DFT results

B2O3NH3 [P2_1, no. 4], (011)-oriented surface; r2SCAN+rVV10; surface energy γ: 0.16 J/m^2
BiNa2SbSe4 [C2, no. 5], (100)-oriented surface; r²SCAN; surface energy γ: 0.30 J/m^2
Re2VTa [Fm-3m, no. 225], (110)-oriented surface; r²SCAN; surface energy γ: 3.39 J/m^2
Rb2PtF6 [P-3m1], (01-11) surface; r²SCAN; surface energy γ: 0.21 J/m^2
GaInTi4HfC3 [R3m, no. 160], (0001)-oriented surface; r²SCAN; surface energy γ: 1.82 J/m^2
HfMgN2 [R-3m, no. 166], (10-14)-oriented surface; r2SCAN+rVV10; surface energy γ: 1.58 J/m^2
In3MgN4 [P-43m, no. 215], (110)-oriented surface; r²SCAN; surface energy γ: 1.45 J/m^2
(Se6)(Te3Se3) [R3], (21-31) surface; r2SCAN+rVV10; surface energy γ: 0.26 J/m^2
Gd2YH3O3 [Imm2], (010) surface; r²SCAN; surface energy γ: 1.01 J/m^2
W2TaSi6 [I4/mmm, no. 139], (110)-oriented surface; r²SCAN; surface energy γ: 2.40 J/m^2
Ga8CoZr2 [P4/mmm, no. 123], (112)-oriented surface, no spin; r²SCAN; surface energy γ: 1.04 J/m^2
LiPd2Ga [P4/mmm], (111) surface; r²SCAN; surface energy γ: 1.18 J/m^2
Sr2In3GaAs4 [P3m1], (11-20) surface; r²SCAN; surface energy γ: 0.76 J/m^2
C15 Laves phase Pd2Ba [Fd-3m, no. 227], (111)-oriented surface; r2SCAN+rVV10; surface energy γ: 1.07 J/m^2
IrTe3 [P21/c], (11-1) surface; r2SCAN+rVV10; surface energy γ: 0.67 J/m^2
PaOs3B [Pm-3m], (100) surface; r2SCAN+rVV10; surface energy γ: 3.08 J/m^2